First-principles data

1. Cr<sub>2</sub>NiRh<sub>5</sub> (I4/mmm): r²SCAN mean Bader basin volume (Cr) 9.7 Å³, mean Bader basin volume (Ni) 11.4 Å³, mean Bader basin volume (Rh) 15.1 Å³
2. Sr<sub>2</sub>Pt (C2/m): r2SCAN+rVV10 formation energy -0.6 eV/atom
3. Mg<sub>2</sub>Ir<sub>5</sub>AlB<sub>2</sub> (P4/mbm): r²SCAN absorption of a small sphere in water (400 to 700 nm) 16 μm²/μm³, absorption of a small sphere in water (700 to 1350 nm) 9.1 μm²/μm³
4. BaAlSn (P6<sub>3</sub>/mmc): r²SCAN states at Fermi level with spin-orbit coupling 0.55 per eV per atom
5. Ir<sub>2</sub>FeGa (P4/mmm): r²SCAN states at Fermi level with spin-orbit coupling 0.28 per eV per atom
6. TlBeSbCl6 (P3): r2SCAN with spin–orbit coupling valence spin splitting 17 meV, valence spin splitting coefficient α 0.06 eV Å, conduction spin splitting 280 meV
7. Pt<sub>2</sub>Te (Cmcm): HSE calculated band gap 0.0 eV
8. SrZnIn<sub>3</sub> (I4mm): r²SCAN permittivity at 633 nm (ε1) -3.5, permittivity at 633 nm (ε2) 24
9. Li<sub>4</sub>AlCr<sub>3</sub>O<sub>8</sub> (P2/m): HSE sizes of the largest moments within atomic spheres (Cr) 2.44 μB
10. NiAs-type MnTe: r²SCAN elastic constant (C11) 88.2 GPa, elastic constant (C12) 38.7 GPa, elastic constant (C13) 35.0 GPa, elastic constant (C33) 93.5 GPa, elastic constant (C44) 23.5 GPa
11. Y<sub>3</sub>IrPd<sub>2</sub>Al<sub>3</sub> (P-62m): r²SCAN shear modulus 35.3 GPa, Young's modulus 95.4 GPa, Poisson ratio 0.35, density 7.06 g/cm³, hydrostatic bulk modulus 105 GPa, universal anisotropy index 0.20
12. Zr<sub>6</sub>Ti<sub>4</sub>Al<sub>3</sub>Sb<sub>3</sub> (P-62m): r²SCAN mean Bader basin volume (Zr) 18.7 Å³, mean Bader basin volume (Ti) 12.8 Å³, mean Bader basin volume (Al) 22.6 Å³, mean Bader basin volume (Sb) 28.9 Å³
13. Ba2Sr8Ca (C2/m): r²SCAN volume 57 Å³/atom
14. Mg<sub>3</sub>Pd<sub>2</sub>In<sub>9</sub> (Immm): r²SCAN states at the Fermi level 0.32 per eV per atom
15. Sr<sub>3</sub>Ag<sub>2</sub>Sb<sub>4</sub> (C2/m): r2SCAN+rVV10 plasma frequency 1.06 eV, rms Fermi velocity 4.42 ×10⁵ m/s, resistivity times mean free path 215 ×10⁻¹⁶ Ω m², lowest plasma frequency 0.29 eV, highest plasma frequency 1.42 eV, resistivity times mean free path along best axis 143 ×10⁻¹⁶ Ω m²
16. Na3TlAs2 (Ibam): r2SCAN with spin–orbit coupling valence spin splitting 0.00 meV, valence spin splitting coefficient α 0.00 eV Å, conduction spin splitting 0.00 meV, conduction spin splitting coefficient α 0.00 eV Å